According to optB88-vdW//rev-vdW-DF2, the reaction 3/2 [RhCl(CO)2]2(g) + 11/2 SiH3N(CH3)2(g) → Rh3Si4(s) + 11/2 CH3NCH2(g) + 3/2 SiCl2(g) + 6 CO(g) + 11 H2(g) (remark: this method missed its lab check, putting depositions too far uphill) has an electronic energy of reaction of 7.57 eV, a Gibbs reaction energy at 200 °C, all gases at 1 bar each of -4.56 eV, a Gibbs reaction energy at 300 °C, all gases at 1 bar each of -6.72 eV and a Gibbs reaction energy at 400 °C, all gases at 1 bar each of -8.89 eV.
At the HSE06 on r2SCAN geometries level, an O atom (bonded to 2 Ga and 1 Zn; 2.18 Å from the defect) at interstitial H (charge +1; as a hydroxyl; nearest metals Ga at 2.5 Å, In at 2.6 Å, In at 2.8 Å, Zn at 2.8 Å and Ga at 2.8 Å) in InGaZnO4 in the amorphous phase (remark: such values missed their lab check; a learned potential made the glass) shows a ¹⁷O quadrupole coupling C_Q (eQV_zz/h) of -3.21 MHz.
According to optB88-vdW//rev-vdW-DF2, the reaction Co(CO)* → Co* + CO* on Co(0001) (remark: this method puts whole depositions too far uphill) has a reaction energy at infinite separation of the adsorbed species of -0.10 eV.
According to rev-vdW-DF2, the SiH2F2* → SiHF2* + H* step on the Si-terminated RhSi(011) slab (MnP prototype, axes b < a < c) (remark: this method missed its lab check; the barrier may be too low, as DFT didn't follow the whole path) has an Ea from the adsorbed reactant of 0.01 eV and an apparent activation energy relative to the gas-phase reactant of -0.53 eV.
According to TASK on r2SCAN+rVV10 geometries, 2H-MoS2:Nb (P63/mmc, [Nb] = 3.7×10²⁰ cm⁻³, 2% of Mo sites) (bulk layered crystal, periodic array of neutral dopants, at the undoped r2SCAN+rVV10 lattice, no spin-orbit coupling) (remark: the same calculation in HSE06 missed its lab check) has a m_opt,c of the pristine host under rigid-band hole doping to the same carrier concentration of 0.874 m0 and a rigid-band in-plane (⊥ c) optical effective mass of the undoped host at the same hole density of 0.703 m0.
At the HSE06-D3(BJ)//r2SCAN+rVV10 level, the etch step (*N)3Si(NH2) + HF(g) → (*N)2SiF(NH2) + *NH (HF breaking the Si-N back bond) on amorphous Si3N4 with 4.3 NH2 and 4.3 NH per nm² (at the Si that starts bonded to N at 1.72, N at 1.75, N at 1.77 and N at 1.77 Å, whose 1.77 Å bond breaks, 1.16 nm² cell) (remark: r2SCAN+rVV10 missed its lab check on barriers; a higher saddle may lie on the way; its edge-sharing tetrahedra may be unusually reactive; one patch of a glass that a learned potential made; one site of one small amorphous model; the saddle covers only a later part of the step; the saddle covers only part of the step; the surface is metastable, as it has a lower form) shows a reverse activation barrier of 2.10 eV.
According to r2SCAN, the Σ41 (910)[001] symmetric tilt grain boundary in bcc Mo (remark: may depend on the cell's size) has a shortest Mo–Mo interatomic distance of 2.56 Å.
According to r2SCAN+rVV10, the reaction aniline → NHPh* + H* (by N-H scission) on pristine W(110) (1.13 nm² cell) (remark: this method missed its lab check on barriers) has an activation energy Ea referenced to the adsorbed state of 0.92 eV and an apparent barrier (transition state vs. separated reactants) of -2.77 eV.
At the HSE06 level, titanium on the zinc site (TiZn) in ZnSe (remark: this method missed its lab check) shows a max. stable charge state q of 2 e and a minimum stable charge state of 0.00 e.
At the optB88-vdW//rev-vdW-DF2 level, adsorbed SiHF3 on Si/Ti-terminated Ti5Si3(0001) (remark: the same calculation in rev-vdW-DF2 missed its lab check; the program warned about an electronic state) shows a surface binding energy of the adsorbate, Eb (negative if bound) of -1.85 eV and a formation energy relative to HF(g), SiH4(g) and H2(g) of -5.92 eV.
According to transition-state theory on rev-vdW-DF2//r2SCAN+rVV10, the reaction SiHCl3(g) → SiHCl2* + Cl* (dissociative adsorption) at the two atoms of one dimer (bare Ge and bare Ge) on otherwise H-covered Si(001)-2×1 (2.36 nm² cell) (remark: r2SCAN+rVV10 missed its lab check on barriers) has a log10 of the rate in s⁻¹ per unoccupied site for gas-phase reactant at 1 Torr crossing the barrier at 400 °C of 0.2, a log10 of the rate in s⁻¹ per unoccupied site for gas-phase reactant at 1 Torr crossing the barrier at 600 °C of 0.5, a log10 of the rate in s⁻¹ per unoccupied site for gas-phase reactant at 1 Torr crossing the barrier at 800 °C of 0.7, a log10 of the rate in s⁻¹ per unoccupied site for gas-phase reactant at 1 Torr crossing the barrier at 1000 °C of 0.8, a log10(k/s⁻¹) from the adsorbed state at 400 °C of 8.7 and a log10(k/s⁻¹) from the adsorbed state at 600 °C of 9.3.
According to HSE06, near-interface oxygen vacancy in a-SiO2/a-InGaZnO4 (4.1 Å into the amorphous SiO2 from interface 1, at a site bonded to 2 Si) (remark: one site in one model; one charge is only metastable; not converged with the cell's size; this method missed its lab check) has a Fermi level above the amorphous InGaZnO4 VBM at which charge states +2 and +1 have equal formation energy of 3.34 eV, an EC − Et (+2/+1, a-InGaZnO4) of -0.71 eV, a Fermi level above the amorphous SiO2 VBM at which charge states +2 and +1 have equal formation energy of 3.99 eV, an EC − Et (+2/+1, a-SiO2) of 3.48 eV, a Fermi level above the amorphous InGaZnO4 VBM at which charge states +2 and 0 have equal formation energy of 3.02 eV and an EC − Et (+2/0, a-InGaZnO4) of -0.39 eV.
According to transition-state theory on HSE06-D3(BJ)//r2SCAN+rVV10, tetrakis(dimethylamido)hafnium adsorbed on a full inhibitor layer of acetic acid (bound by AcOH + OH* → C2H3O2* + H2O; 3.9 per nm²), less one molecule per cell, on amorphous Ta2O5 with 4.7 OH/nm² (1.27 nm² cell, gas at 10 Pa) (remark: not checked against measurements; one patch of a glass that a learned potential made; the slab has a lower form; with estimated vibrations) has a log10 θeq of the intact molecule at 250 °C, neglecting reactions of -7.7.
At the B3LYP-D4/C-PCM level, the first reaction intermediate formed when HF breaks the Ge-O bond of GeCl3-OGeH3 (a model cluster for GeO2) in water (3 further explicit waters, etchant at 1 mol/L, associative path; at this point: adduct) shows a Ge–O_LG distance (LG: leaving group) of 1.792 Å, an internuclear separation R(Ge–F) of the new bond of 1.871 Å and an angle between the newly formed bond and the leaving-group bond of 89 deg.
According to CCSD(T)//PBE0-D3(BJ), the gas-phase reaction Ta(OEt)5 + H2O → Ta(OH)(OEt)4 + EtOH (remark: not checked against measurements) has a molar enthalpy of reaction, Δ_rH_m, at 298 K of 16.3 kJ/mol.
According to LDA on r2SCAN+rVV10 geometries, an isolated slab with 8 metal-atom layers built from bulk Fm-3m HfO2 in the (110) orientation (with 3 H2O taken up on each face per 36 Å² cell) (remark: the same calculation in r2SCAN+rVV10 missed its lab check; the film left that phase as it relaxed, and what it became depends on the search; rough, as the bare film leaves this phase) has a [E(slab + n H2O) − E(bare slab) − n E(H2O)]/n of -1.921 eV.